Computed values

1. NiY2Si2 in C2/m, monoclinic: r2SCAN site moments (Ni) 0.03 μB
2. BaNi3Au2 in P6/mmm: r2SCAN site moments (Ni) 0.51 μB
3. UTlH2Br8 in P-1, triclinic: r²SCAN+rVV10 site moments (U) 1.19 μB
4. CrIn2CsF6 in Pnnm, orthorhombic: r²SCAN+U site moments (Cr) 2.43 μB